At the r2SCAN-D4//ωB97X-D3(BJ) level, cleavage of the ZrI3–I bond in gas-phase ZrI4 (remark: not checked against measurements) shows an energy required to break the bond at T = 0 K of 3.41 eV. At the CCSD(T)//ωB97X-D3(BJ) level, cleavage of the MoOI2–O bond in gas-phase MoO2I2 (remark: not checked against measurements; some of this molecule's thresholds have a large triples correction) shows an energy required to break the bond at T = 0 K of 6.13 eV. At the CCSD(T)//ωB97X-D3(BJ) level, the gas-phase dissociation MnOF → MnF + O (remark: not checked against measurements) shows an energy required to break the bond at T = 0 K of 3.96 eV. At the ωB97M-V//ωB97X-D3(BJ) level, the gas-phase dissociation AsH(OMe) → AsH + OCH3 (remark: not checked against measurements) shows an energy required to break the bond at T = 0 K of 2.76 eV. At the ωB97M-V//ωB97X-D3(BJ) level, the gas-phase dissociation BHFCl → BHCl + F (remark: not checked against measurements) shows an energy required to break the bond at T = 0 K of 7.27 eV. According to CCSD(T)//ωB97X-D3(BJ), cleavage of the ZrOBr–Br bond in gas-phase ZrOBr2 (remark: not checked against measurements) has an energy required to break the bond at T = 0 K of 4.42 eV. According to B2GP-PLYP-D3(BJ)//ωB97X-D3(BJ), the gas-phase dissociation MoCl3(NCMe)2 → MoCl2(NCMe)2 + Cl (NCMe: acetonitrile) (remark: not checked against measurements) has an energy required to break the bond at T = 0 K of 3.45 eV. According to ωB97M-V//ωB97X-D3(BJ), the gas-phase dissociation GaCl2(NHtBu) → GaCl(NHtBu) + Cl (remark: not checked against measurements) has an energy required to break the bond at T = 0 K of 4.35 eV. At the B2GP-PLYP-D3(BJ)//ωB97X-D3(BJ) level, the gas-phase dissociation SeH(SMe) → Se(SMe) + H (remark: not checked against measurements) shows an energy required to break the bond at T = 0 K of 2.66 eV. According to PBE0-D3(BJ)//ωB97X-D3(BJ), the reaction HfCl(NH2)2(g) → HfCl(NH2)(g) + NH2(g) (remark: not checked against measurements; the spin-orbit correction may lower a closed shell slightly too much) has an energy required to break the bond at T = 0 K of 4.48 eV. At the B2GP-PLYP-D3(BJ)//ωB97X-D3(BJ) level, the gas-phase dissociation P(NMe2) → P + NMe2 (remark: not checked against measurements) shows an energy required to break the bond at T = 0 K of 2.78 eV. According to ωB97M-V//ωB97X-D3(BJ), the gas-phase dissociation SnHEt3 → SnHEt2 + C2H5 (remark: not checked against measurements) has an energy required to break the bond at T = 0 K of 2.75 eV. At the CCSD(T)//ωB97X-D3(BJ) level, cleavage of the WOI2–O bond in gas-phase WO2I2 (remark: not checked against measurements; some of this molecule's thresholds have a large triples correction) shows an energy required to break the bond at T = 0 K of 7.03 eV. According to r2SCAN-D4//ωB97X-D3(BJ), the gas-phase dissociation Hf(vinyl)(OMe)3 → Hf(vinyl)(OMe)2 + OCH3 (remark: not checked against measurements) has an energy required to break the bond at T = 0 K of 5.02 eV. According to CCSD(T)//ωB97X-D3(BJ), the gas-phase dissociation PCl2(SMe) → PCl2 + SMe (remark: not checked against measurements) has an energy required to break the bond at T = 0 K of 2.66 eV. At the PBE0-D3(BJ)//ωB97X-D3(BJ) level, the gas-phase dissociation ZnCl(OSiH3) → Zn(OSiH3) + Cl (remark: not checked against measurements) shows an energy required to break the bond at T = 0 K of 4.40 eV.